Compound; Space group; Case; Functional; Remark; Result
magnesium monoxide; Fm-3m, #225; Na–vacancy defect pair (NaMg–VO), net charge -1 e; r²SCAN; such values missed their lab check; "initial-state O 1s binding-energy shift from the perfect crystal (mean over 4 atoms 2.5 Å from the defect's centre) -0.84 eV; initial-state O 1s binding-energy shift from the perfect crystal (one atom 3.3 Å from the defect's centre) -0.84 eV"
α-quartz silicon(IV) oxide; P3221, #154; Zr–Cu defect pair (Zr_Si–Cu_i), net charge +1 e; r²SCAN; such values missed their lab check; "initial-state O 1s binding-energy shift from the perfect crystal (mean over 2 atoms 1.5 Å from the defect's centre) 1.34 eV; initial-state O 1s binding-energy shift from the perfect crystal (mean over 2 atoms 2.9 Å from the defect's centre) 0.55 eV; initial-state Si 2p binding-energy shift from the perfect crystal (mean over 2 atoms 2.9 Å from the defect's centre) 0.72 eV; initial-state O 1s binding-energy shift from the perfect crystal (mean over 2 atoms 3.3 Å from the defect's centre) 1.62 eV; initial-state O 1s binding-energy shift from the perfect crystal (mean over 2 atoms 3.7 Å from the defect's centre) 0.79 eV; initial-state Si 2p binding-energy shift from the perfect crystal (mean over 2 atoms 3.8 Å from the defect's centre) 0.50 eV"
α-SnO; P4/nmm; N on O's site next to a vacancy of O, charge -1; r²SCAN; such values missed their lab check; "initial-state O 1s binding-energy shift from the perfect crystal (one atom 2.9 Å from the defect's centre) -0.13 eV; initial-state O 1s binding-energy shift from the perfect crystal (one atom 3.0 Å from the defect's centre) -0.15 eV; initial-state O 1s binding-energy shift from the perfect crystal (mean over 2 atoms 3.1 Å from the defect's centre) -0.28 eV; initial-state O 1s binding-energy shift from the perfect crystal (one atom 4.1 Å from the defect's centre, the lower in value of 2 sorts there) -0.28 eV; initial-state O 1s binding-energy shift from the perfect crystal (one atom 4.1 Å from the defect's centre, the higher in value of 2 sorts there) -0.13 eV; initial-state O 1s binding-energy shift from the perfect crystal (mean over 2 atoms 4.8 Å from the defect's centre) -0.20 eV"
sinoite (disilicon dinitride oxide); -; N-site vacancy (VN), net charge +3 e; r²SCAN; "such values missed their lab check; metastable, as the same atoms form a lower defect; a lower, rearranged state exists"; "initial-state O 1s binding-energy shift from the perfect crystal (one atom 2.7 Å from the defect's centre) 2.75 eV; initial-state N 1s binding-energy shift from the perfect crystal (one atom 2.8 Å from the defect's centre, the lower in value of 2 sorts there) 1.90 eV; initial-state N 1s binding-energy shift from the perfect crystal (one atom 2.8 Å from the defect's centre, the higher in value of 2 sorts there) 2.36 eV; initial-state O 1s binding-energy shift from the perfect crystal (one atom 2.8 Å from the defect's centre) 2.27 eV; initial-state N 1s binding-energy shift from the perfect crystal (one atom 2.9 Å from the defect's centre, the 4th highest in value of 4 sorts there) 1.75 eV; initial-state N 1s binding-energy shift from the perfect crystal (one atom 2.9 Å from the defect's centre, the 3rd highest in value of 4 sorts there) 1.93 eV"
monoclinic gallia; -; Ti–O defect pair (Ti_Ga–O_i), defect charge -1, Ga site with CN = 6, host d(Ga–O) = 1.94–2.07 Å; r²SCAN; such values missed their lab check; "initial-state O 1s binding-energy shift from the perfect crystal (mean over 2 atoms 3.1 Å from the defect's centre) -0.57 eV; initial-state O 1s binding-energy shift from the perfect crystal (mean over 2 atoms 3.5 Å from the defect's centre) -0.46 eV"
α-aluminium oxide; R-3c, #167; Ca–F defect pair (CaAl–FO), net charge -2 e; r²SCAN; such values missed their lab check; "initial-state O 1s binding-energy shift from the perfect crystal (one atom 2.4 Å from the defect's centre, the lower in value of 2 sorts there) -1.82 eV; initial-state O 1s binding-energy shift from the perfect crystal (one atom 2.4 Å from the defect's centre, the higher in value of 2 sorts there) -1.21 eV; initial-state O 1s binding-energy shift from the perfect crystal (one atom 2.7 Å from the defect's centre, the lower in value of 2 sorts there) -1.47 eV; initial-state O 1s binding-energy shift from the perfect crystal (one atom 2.7 Å from the defect's centre, the higher in value of 2 sorts there) -1.17 eV; initial-state O 1s binding-energy shift from the perfect crystal (one atom 2.8 Å from the defect's centre) -1.00 eV; initial-state O 1s binding-energy shift from the perfect crystal (one atom 3.1 Å from the defect's centre, the 3rd highest in value of 3 sorts there) -1.44 eV"
monoclinic hafnium dioxide; -; La–Nb defect pair (LaHf–NbHf), net charge 0 e; r²SCAN; such values missed their lab check; "initial-state O 1s binding-energy shift from the perfect crystal (one atom 3.0 Å from the defect's centre, the higher in value of 2 sorts there) 0.23 eV; initial-state O 1s binding-energy shift from the perfect crystal (one atom 3.4 Å from the defect's centre) -0.30 eV; initial-state O 1s binding-energy shift from the perfect crystal (one atom 3.8 Å from the defect's centre) 0.24 eV; initial-state O 1s binding-energy shift from the perfect crystal (one atom 3.9 Å from the defect's centre) -0.21 eV; initial-state O 1s binding-energy shift from the perfect crystal (one atom 4.0 Å from the defect's centre) 0.38 eV; initial-state O 1s binding-energy shift from the perfect crystal (one atom 4.2 Å from the defect's centre) -0.27 eV"
monoclinic ZrO2; P21/c; Cl on O's site next to Sr on Zr's site, charge -1, on the O site with 3 Zr at 2.05 to 2.16 Å; r²SCAN; such values missed their lab check; "initial-state O 1s binding-energy shift from the perfect crystal (mean over 2 atoms 3.5 Å from the defect's centre, the highest in value of 3 sorts there) -0.22 eV; initial-state O 1s binding-energy shift from the perfect crystal (one atom 3.9 Å from the defect's centre, the lower in value of 2 sorts there) -0.29 eV; initial-state O 1s binding-energy shift from the perfect crystal (one atom 3.9 Å from the defect's centre, the higher in value of 2 sorts there) -0.09 eV; initial-state O 1s binding-energy shift from the perfect crystal (one atom 5.3 Å from the defect's centre) -0.34 eV"
cubic Y2O3; Ia-3; N on O's site next to Si on Y's site, charge -2, on the Y site with 6 O at 2.25 to 2.33 Å; r²SCAN; such values missed their lab check; "initial-state O 1s binding-energy shift from the perfect crystal (one atom 2.0 Å from the defect's centre) 0.14 eV; initial-state O 1s binding-energy shift from the perfect crystal (one atom 2.1 Å from the defect's centre) 0.13 eV; initial-state O 1s binding-energy shift from the perfect crystal (one atom 3.0 Å from the defect's centre) -1.15 eV; initial-state O 1s binding-energy shift from the perfect crystal (one atom 3.3 Å from the defect's centre) -1.30 eV; initial-state O 1s binding-energy shift from the perfect crystal (one atom 3.6 Å from the defect's centre) -1.02 eV; initial-state O 1s binding-energy shift from the perfect crystal (one atom 3.8 Å from the defect's centre) -0.51 eV"